Simulation summary

Mg8InTe6Se3 in P1 was studied in HSEsol, where its cell volume per atom equals 30.8 A^3/atom.

Li6MgTe4 in Cmcm was studied in r²SCAN+rVV10, where its energy separation to the next conduction band at the CBM equals 0.49 eV, its smallest separation ΔE_min to the next band for near-edge hole states equals 0.00 eV, its smallest principal effective mass of holes equals 0.69 m_e, its highest hole effective mass in any crystal direction equals 1.33 m_e, its splitting between the spin-up and spin-down valence band maxima equals 0.00 eV and its energy separation between the highest and second-highest valence bands at the VBM k-point equals 0.00 eV.

PbHf15O32 in P1 was studied in HSE, where its computed bandgap equals 3.93 eV.

Within HSE, Cd2GeTeSe3 in P1 is found to have a computed direct gap Eg^dir of 1.52 eV and a computed E_gap with SO coupling of 1.42 eV.

Within r²SCAN, a (112)-oriented surface of Co5Ni2Pt5 in P4/mmm is found to have a specific surface energy of 1.99 J/m2.

Within r²SCAN, Ba2RhPd in Cm is found to have a density of 6.71 g/cc, a cohesion energy of 3.77 eV per atom and a DOS at the Fermi level of 0.32 per eV per atom.

Nb3Se8Br4 in P2/m was studied in r²SCAN+rVV10, where its density equals 5.13 g/cc, its energy above the lowest-energy combination of other phases equals 27 meV/atom and its cohesion energy equals 3.98 eV per atom.

Within r²SCAN, Zr32Au14C16PS in P21/m is found to have a magnetic moment per atom of 0.00 Bohr magnetons per atom.

Ta2WO8 in Cmcm was studied in HSE, where its computed bandgap equals 3.18 eV.

Within r²SCAN+rVV10, Cs2WO(O2)F4 in P-1 is found to have a shear modulus of 12 GPa and an E-modulus of 31 GPa.

Within r²SCAN with the RPA's correction, a neutral O vacancy in tetragonal zircon BiVO4 in I41/amd is found to have a RPA-corrected oxygen vacancy formation energy of 4.78 eV.

Co4GaGe3 in R3 was studied in r²SCAN, where its magnetic moment per atom equals 0.38 Bohr magnetons per atom.

Within r²SCAN+D4, rhombohedral bismuth telluride is found to have an interlayer sliding barrier of 2.35 meV Å⁻² and an energy barrier for interlayer sliding at the more resistant gap if two exist of 2.35 meV Å⁻².

In the lab, BeSe (F-43m) shows a band gap of 4.2 eV. Within evGW0, B3 beryllium selenide is found to have a computed bandgap of 4.20 eV.

CaSnSe2 in R-3m was studied in r²SCAN+rVV10, where its density equals 4.91 g/cc, its energy above the lowest-energy combination of other phases equals 73 meV/atom and its cohesion energy equals 4.11 eV per atom.

A (001)-oriented surface of KMo2O5 in Pnma was studied in r²SCAN, where its r2SCAN molecular adsorption energy of H2 equals -0.07 eV.

The (110) surface of VTc2Ga in Fm-3m was studied in r²SCAN+rVV10, where its work function φ equals 4.81 eV.

Within r²SCAN+rVV10, Ba4Ir6O19 in I23 is found to have an incompressibility of 124 GPa.

Within r²SCAN, Ca3Mg3TlIn2Si3SbAs2 in P31m is found to have a formation enthalpy of -0.57 eV per atom.

Within r²SCAN, TiTaNi6 in I4/mmm (without spin polarization) is found to have a cell volume per atom of 11.7 A^3/atom.

La2NiSnO6 in P21/c was studied in r²SCAN+U, where its magnetic moment per atom equals 0.00 Bohr magnetons per atom.

A (10-14)-oriented surface of RbInO2 in R-3m was studied in r²SCAN, where its specific surface energy equals 0.47 J/m2.

Within GGA-PBEsol, ScMgHfNb2Al5 in R-3m is found to have a cell volume per atom of 17.4 A^3/atom.

Within r²SCAN+rVV10, the (100) surface of MgSnO2(OH)2 in C2/m is found to have a specific surface energy of 0.54 J/m2.